When gaseous Ta(NtBu)Me3 is calculated with PBE0-D3(BJ), the interatomic distance between the central tantalum atom and the nitrogen atom of the ligand is 1.751 Å, the interatomic distance between the central tantalum atom and the carbon atom of the ligand is 2.153 Å, the IAO partial charge of the central Ta atom is 1.43 e and the Bader partial charge on the Ta centre is 2.37 e.

When gaseous Ta(NMe2)⁻ (quartet, anion of: (dimethylamido)tantalum) is calculated with ωB97X-D3(BJ), the d(Ta–N) is 2.010 Å.